Computed values

crystal & case & method & remark & result \\
\hline
isolated slab of 13 cation layers cleaved from bulk α-Ga₂O₃ (corundum, R3̄c) along the (101̄0) plane & indexed on a 5.0 × 5.0 × 13.4 Å cell, bare & r2SCAN+rVV10 & not checked against measurements & mean cation Bader charge in cation layer 1 (counted from the surface, mean of both faces) 1.85 e; mean cation Bader charge in cation layer 2 (counted from the surface, mean of both faces) 1.96 e; mean cation Bader charge in cation layer 3 (counted from the surface, mean of both faces) 1.97 e; mean cation Bader charge in cation layer 4 (counted from the surface, mean of both faces) 1.97 e; mean cation Bader charge in cation layer 5 (counted from the surface, mean of both faces) 1.98 e; mean cation Bader charge in cation layer 6 (counted from the surface, mean of both faces) 1.98 e \\
the gas-phase reaction HfCl3(OSiH3) → HfCl2(OSiH3) + Cl & - & a collision-limit estimate on r2SCAN-D4//PBE0-D3(BJ) & not checked against measurements & log10 of an upper bound on the high-pressure rate constant in s⁻¹ (200 °C) -38.8; log10 of an upper bound on the high-pressure rate constant in s⁻¹ (300 °C) -29.0; log10 of an upper bound on the high-pressure rate constant in s⁻¹ (400 °C) -22.1 \\